Computed values

- VLiRb₂S₄ (Fddd), (010) slab, film thickness 13.0 Å: HISS calculated smallest direct gap 2.703 eV
- NbTaAl₂O₈ (Cm): DD-r²SCANH calculated widest gap near the Fermi level 6.464 eV, calculated gap between filled and empty levels 6.464 eV